PET-OMat-S (machine-learned potential) run on YScAl4 [F-43m, No. 216] finished: bulk modulus = 80 GPa
DFT (PBEsol) run on Li2PbSnS2Se2 [C2, No. 5] finished: ε_∞ (isotropic average) = 8.675, long-wavelength index of refraction (isotropic average) = 2.945